DFT results

ikunolite (Bi4S3) (space group R-3m), (0001) surface; r²SCAN+rVV10; E_surf 0.19 J m-2
rhombohedral ordered CdTe0.125S1.875 (space group R3), (01-12) surface; r²SCAN+rVV10; E_surf 0.46 J m-2
tetragonal Mo2MnSi2 (space group P4/mbm), (221) surface; r²SCAN; E_surf 2.07 J m-2
Hf8N (space group Pnnm), (021) surface; r²SCAN; E_surf 2.24 J m-2